DFT results

With r2SCAN with HSE06 band edges, we obtain for Si (001) covered by Hf2Si, with Al segregation (remark: this method failed its lab check) an electron barrier of 0.35 eV and a hole barrier of 0.77 eV.
With dielectric-dependent PBE0, we obtain for 1L-WSe2 covered by Al0.7Ga0.3O1.5 (remark: a learned potential made the glass; this method failed its lab check) a calculated insulator gap of 6.208 eV.
Calculations on a largely disordered AlPd gate electrode on HfO2, with 7 O/nm² at the interface with r2SCAN (remark: a learned potential made the glass) yield a work function of the parted electrode of 5.288 eV.
With r2SCAN, we obtain for NiSi2(001) contact to Si(001) with nitrogen substituted for silicon at the interface (1.69×10¹⁴ cm⁻²) (remark: another sort of site lies lower; a nearly equal site gives another shift; an idealized interface; this method failed its lab check) an energy relative to the main interface site (in place of Si, in the interior of Si) of 0.59 eV, an energy relative to the main interface site (as an interstitial, in the interior of Si) of 0.40 eV, an energy relative to the main interface site (in place of Si, in the seventh atomic layer of Si) of 0.55 eV, an energy relative to the main interface site (in place of Si, in the third atomic layer of Si) of 0.00 eV, an energy relative to the main interface site (in place of Si, in the second atomic layer of Si) of 0.16 eV and an energy relative to the main interface site (as an interstitial, in the interface) of -0.44 eV.
With r2SCAN+rVV10, we obtain for a tetragonal MoO2 (100)/NiSi3P4 (102) stack (remark: this method failed a lab check: work of separation) a work of separation of 1.14 J/m².
With r2SCAN with HSE06 band edges, we obtain for PdSn on Ge(111) (remark: this method failed its lab check) an electron barrier of 0.69 eV and a hole barrier of -0.04 eV.
Calculations on VB (010)/Rb2CaH4 (001) with r2SCAN+rVV10 with HSE06 band edges (remark: this method failed a lab check: a barrier's change between two metals on one substrate) yield an electron barrier of 0.63 eV and a hole barrier of 3.80 eV.
With r2SCAN+rVV10 with HSE06 band edges, we obtain for Fm-3m HfN(100) on F-43m AlAs(110) (remark: this method failed a lab check: a barrier's change between two metals on one substrate) an electron barrier of 1.22 eV and a hole barrier of 0.76 eV.
Calculations on V5Si3 on Si(110), with segregated Mg with r2SCAN with HSE06 band edges (remark: this method failed its lab check) yield an electron barrier of 0.35 eV and a hole barrier of 0.77 eV.
Calculations on TiCu on Si(110) with r2SCAN with HSE06 band edges (remark: this method failed its lab check) yield an electron barrier of 0.37 eV and a hole barrier of 0.75 eV.
With r2SCAN+rVV10, we obtain for the La (001)/B-ended W2B (001) interface a work of separation of 3.02 J/m², a work of adhesion (at most twice the metal's surface energy) of 1.68 J/m², a contact angle of 0 degrees and a spacing of 1.74 Å.
Calculations on the TeO3 (01-12)/GaGeTe (0001) heterojunction with r2SCAN+rVV10 with HSE06 band edges yield a valence offset (film less substrate) of -2.77 eV and a conduction offset (film less substrate) of -0.42 eV.